DFT results

optB88-vdW on rev-vdW-DF2 geometries gives an ordered monolayer of the carboxylic acid C12H22O2 (R-COOH → RCOO* + ½ H2, R = undec-10-enyl) on bare Cu(100) (remark: not checked against measurements; a small difference, which magnifies errors) a reaction energy per added molecule (on going from 3.94 to 4.51 per nm², negative if favourable) of -2.2 eV and a reaction energy per added molecule (on going from 4.51 to 5.26 per nm², negative if favourable) of -2.6 eV.
optB88-vdW on rev-vdW-DF2 geometries predicts that an ordered monolayer of the phosphonic acid C12H11O3P (R-PO(OH)2 → RPO3H* + H*, R = biphenyl-4-yl, H* on a surface anion) on bare m-ZrO2(-111) surface (remark: not checked against measurements; a small difference, which magnifies errors; at one density or more, a proton has passed between the heads, so the equation gives their average form; at one density or more, protons moved, so the layer isn't quite the equation's product) has a reaction energy per added molecule (on going from 2.25 to 4.51 per nm², negative if favourable) of -3.0 eV.
optB88-vdW on rev-vdW-DF2 geometries predicts that an ordered monolayer of the sulfonic acid C12H26O3S (R-SO3H → RSO3* + H*, R = dodecyl, H* on a surface anion) on bare tetragonal SrTiO3(001), SrO-ended (remark: not checked against measurements; a small difference, which magnifies errors) has a reaction energy per added molecule (on going from 2.20 to 3.30 per nm², negative if favourable) of -4.4 eV and a reaction energy per added molecule (on going from 3.30 to 4.95 per nm², negative if favourable) of -3.4 eV.
optB88-vdW on rev-vdW-DF2 geometries predicts that an ordered monolayer of the amine C4H11N (R-NH2 → RNH2*, R = butyl) on bare rutile TiO2(110) (remark: not checked against measurements; sensitive to the slab's thickness; a small difference, which magnifies errors) has a reaction energy per added molecule (on going from 2.61 to 3.49 per nm², negative if favourable) of -1.2 eV.